{"formula": "zinc blende GaP", "case": "defect pair of a Mg dopant on a Ga site and an interstitial H atom (Mg_{Ga}–H_{i}), charge-state-specific ground-state geometry", "xc": "HSE", "remark": "the pair may not be bound; not checked against measurements", "charge-state -2 relaxation volume, Fermi level pinned to the valence band edge [Å3]": 9.5, "relaxation volume in charge state -2 with the Fermi level at the conduction band minimum [Å3]": 15.8, "(dE_f/dε_∥)_min over orientations, (001) biaxial strain, tension positive, q = -2, EF = E_VBM [meV/%]": -64, "maximum dE_f/dε over defect orientations for biaxial tensile strain in the (001) plane, q = -2, EF at the VBM [meV/%]": -50, "lowest slope of formation energy vs. tensile strain among defect orientations, uniaxial stress along [110], charge -2, Fermi level at the valence band maximum [meV/%]": -45, "formation energy change per unit tensile strain under [110] uniaxial stress, highest value over orientations, q = -2, EF at the valence band maximum [meV/%]": -4}